Computed values

At the r²SCAN level, Ba2In2Mg2Sr (No. 166) shows an avg. Bader vol. (Ba) of 36.4 Å³, an avg. Bader vol. (Sr) of 22.3 Å³, an avg. Bader vol. (Mg) of 15.7 Å³ and an avg. Bader vol. (In) of 59.7 Å³. At the r²SCAN level, AuCoY2 (No. 123) shows an avg. Bader vol. (Y) of 15.8 Å³, an avg. Bader vol. (Co) of 24.1 Å³ and an avg. Bader vol. (Au) of 29.6 Å³. According to r²SCAN, cubic perovskite EuH3Li has an avg. Bader vol. (Li) of 3.0 Å³, an avg. Bader vol. (Eu) of 19.4 Å³ and an avg. Bader vol. (H) of 9.7 Å³. According to r2SCAN+U, Co5Mn3O16 (No. 8) has an avg. Bader vol. (Co) of 6.7 Å³, an avg. Bader vol. (Mn) of 6.6 Å³ and an avg. Bader vol. (O) of 11.1 Å³.